| compound | system | functional | remark | result |
|---|---|---|---|---|
| InGaZnO4 quenched into the amorphous state at 270 K ps⁻¹ | O atom (neighbours Zn at 2.06 Å (which has 5 O), In at 2.10 Å (6 O), Zn at 2.12 Å (5 O), In at 2.21 Å (6 O)), quenched structure 6, no defects, broadening of 1 eV, energy axis shifted so the ZnO peak matches experiment | LAK with a full core hole on r2SCAN geometries | such values missed their lab check; a learned potential made the glass | onset energy of the oxygen K-edge NEXAFS spectrum at the 0.25 Mb level 531.08 eV; absorption-weighted mean photon energy ⟨E⟩ at the O K edge from 528 to 548 eV 538.57 eV; O K-edge XAS peak position (1st of 3 peaks) 532.6 eV; photon energy of O K-edge absorption peak 2 of 3 540.1 eV; O K-edge absorption peak energy (3rd of 3 peaks) 545.3 eV |
| amorphous InGaZnO_x (In/Ga/Zn molar ratio 2/1/3) | mean spectrum of 56 random O atoms, defects: none, broadening: 1 eV, energy calibration: ZnO peak (expt.) | r2SCAN with a full core hole | such values missed their lab check; a learned potential made the glass | onset energy of the oxygen K-edge NEXAFS spectrum at the 0.25 Mb level 531.95 eV; absorption-weighted mean photon energy ⟨E⟩ at the O K edge from 528 to 548 eV 538.46 eV; X-ray energy at which the O K-edge absorption has its only peak 534.4 eV |